Compound & Space group & Case & Method & Remark & ΔE$_{sub}$ [eV] \\
\hline
L12 TiIr$_{3}$ & - & Cu$_\text{Ir}$ center, 1 out of 24 & PBEsol & - & 0.84 \\
kesterite Cu2ZnGeS4 & I-4 & rhenium substituting for copper (site 1 of 2), 1 in 10 & r²SCAN+D3(BJ) & doubtful: it includes the strain energy of another functional's geometry & 3.86 \\
LaNiN & P4$_{2}$/mmc & P$_\text{N}$ center, 1 out of 8 & r2SCAN & - & 1.06 \\
Ca$_{2}$RuIr$_{3}$Si$_{4}$ & P$\bar{4}$m2 & Y$_\text{Ca}$ center, 1 out of 8 & r²SCAN+SOC & - & -0.92 \\
HfZr4NbN6 & P3m1 & H substituting for N (site 6 of 6), 1 in 18 & MACE-MPA-0 (machine-learned potential) & - & 1.33 \\
Cu2CdGeTe4 & I-42m & Pt substituting for Cd, 1 in 4 & PBEsol & - & 0.79 \\
InGa2AlSe4 & P3m1 & Hg substituting for Al (next to 1 In and 3 Se), 1 in 6 & rVV10 & - & 1.25 \\
Sc$_{2}$MoAl$_{3}$ & R$\bar{3}$m & Nb$_\text{Sc}$ center, 1 out of 16 & rev-vdW-DF2 & doubtful: it includes the strain energy of another functional's geometry & 0.68 \\
VW & Pm-3m & Ti substituting for V, 1 in 16 & r2SCAN & - & 0.52 \\
Ba4In2O & I41/amd & Bi substituting for In, 1 in 8 & vdW-DF3-opt2 & doubtful: it includes the strain energy of another functional's geometry & -0.83 \\
CaAl$_{2}$Te$_{4}$ & Cccm & Si$_\text{Al}$ center, 1 out of 12 & PBEsol+D3 & doubtful: it includes the strain energy of another functional's geometry & 1.70 \\
CrAl3 & I4/mmm & Fe substituting for Cr, 1 in 8 & MACE-MPA-0 (machine-learned potential) & - & -0.16 \\
Zr$_{3}$Cu$_{4}$Si$_{4}$ & C2/m & Hf$_\text{Zr}$ center (12-fold site), 1 out of 9 & WC & doubtful: it includes the strain energy of another functional's geometry & 0.25 \\
ZrTa$_{2}$N & P4/nmm & O$_\text{N}$ center, 1 out of 8 & r2SCAN & - & -1.30 \\
Cu$_{2}$HfAs$_{2}$ & P$\bar{3}$m1 & S$_\text{As}$ center, 1 out of 18 & PBEsol & - & -0.21 \\
Ti & P6/mmm & Al$_\text{Ti}$ center (14-fold site), 1 out of 36 & HSE06 & - & -0.76 \\
A15 Ti$_{3}$Pt & - & Ca$_\text{Pt}$ center, 1 out of 8 & PBEsol & - & 5.65 \\
ScAg5 & P4/mmm & Cd substituting for Ag (next to 10 Ag), 1 in 20 & r2SCAN & - & -0.29 \\
Ti5Se4 & I4/m & Sr substituting for Ti (12-fold site), 1 in 15 & LDA & doubtful: it includes the strain energy of another functional's geometry & 3.69 \\
Zr$_{3}$IrGa$_{5}$ & P31m & Sn$_\text{Ga}$ center (12-fold site), 1 out of 15 & r²SCAN+SOC & doubtful: it includes the strain energy of another functional's geometry & 1.05 \\
delta′-Ti$_{2}$N & I4$_{1}$/amd & Al$_\text{Ti}$ center, 1 out of 20 & r2SCAN & - & 1.62 \\
CaZn11 & I41/amd & Ga substituting for Zn (site 3 of 3), 1 in 22 & r²SCAN+D3(BJ) & doubtful: it includes the strain energy of another functional's geometry & 0.15 \\
Nb$_{2}$Tl$_{5}$S$_{4}$Br$_{9}$ & C2/m & Pb$_\text{Tl}$ center (6-fold site), 1 out of 10 & r²SCAN+SOC & doubtful: it includes the strain energy of another functional's geometry & 1.20 \\
Mn$_{6}$IrCo & P$\bar{6}$m2 & Pd$_\text{Co}$ center, 1 out of 6 & r2SCAN & - & -0.15 \\